## Mo3Re3Tc2Zr4 (P-6m2, No. 187)
PBEsol results
shear modulus: 55 GPa
Young's modulus: 152 GPa

## In2O5Sn (Cmcm, No. 63)
HSE06 results
volume: 14.1 Å³ per atom

## RuOsIr4Zn2Ga4Ge4 (Pnn2)
r2SCAN results
density: 12.15 g/cm³
energy above competing phases: 40 meV/atom
cohesive energy: 4.87 eV/atom

## Cd2CsTe4Y (C2/m, No. 12)
r2SCAN+rVV10 results
volume: 37.1 Å³ per atom

## AlCrSi (I4mm, No. 107)
r2SCAN results
bulk modulus: 159 GPa

## B2BaO7Sb2 (R32, No. 155)
DD-r2SCANH with spin-orbit coupling results
theoretical band gap: 4.47 eV

## ordered Ga2Te1.75Se1.25 (P1, No. 1)
r2SCAN+rVV10 results
shear modulus: 20 GPa
Young's modulus: 50 GPa

## K2PrSbS4 (P-1), (10-1) surface
r2SCAN+rVV10 results
remark: 4f levels left out
ionization potential: 4.44 eV

## AlBO3 (Cc), (100) surface
r2SCAN results
surface energy: 0.99 J/m²

## WO3 (tungstic oxide) (P-3, No. 147)
HSE06 results
net magnetic moment: 0.00 μB per atom

## CoNi6Cu (P4/mmm)
r2SCAN results
remark: the magnetic order is undecided
largest atomic moment: 1.99 μB
magnetisation: 0.00 T
size of the spin polarisation at Fermi level: 0.00 %
lead of parallel spins over the best other order: -1 meV per magnetic atom

## Ag5CrGa5Mn4Te15 (Cm, No. 8)
HSE06 results
largest atomic moment: 4.49 μB
lead of parallel spins over the best other order: -14 meV per magnetic atom